Simulation summary

| Compound | Space group | Theory | net magnetic moment μ [Bohr magnetons per atom] |
|---|---|---|---|
| BaCo2SbF8 | P-1 | r2SCAN+U | 0.42 |
| Co3 Zr4 | C2/m, No. 12 | r2SCAN | 0.00 |
| Mg1 Np1 O6 Sr2 | P21/c, No. 14 | r2SCAN | 0.00 |
| Ag1 Br6 Ca1 Rb2 | P4/mmm, No. 123 | r2SCAN+rVV10 | 0.00 |
| As3 Rh4 Sb1 Sr2 | P-4m2, No. 115 | r2SCAN | 0.07 |
| Cr1 Ru1 V2 | Fm-3m, No. 225 | r2SCAN | 0.00 |
| Ra3Nb2VO9 | P-3m1 | r2SCAN+U | 0.00 |
| VNi2Ru | P4/mmm | r2SCAN | 0.18 |
| La1 O3 Yb1 | Pnma, No. 62 | r2SCAN | 0.20 |
| Eu2ZnSi2O7 | P-421m | r2SCAN | 1.17 |
| Br8 H2 K1 Ru1 | C2/m, No. 12 | r2SCAN+rVV10 | 0.00 |
| EuGeN2 | I-42d | r2SCAN | 1.75 |
| Br2 Cl4 Cs2 Np1 | I4/mmm, No. 139 | r2SCAN+rVV10 | 0.33 |
| Au2 Bi1 La5 | I4/mcm, No. 140 | r2SCAN | 0.14 |
| Ti7Co6 | R-3m | r2SCAN | 0.00 |
| PbNbF6 | C2/m | r2SCAN | 0.12 |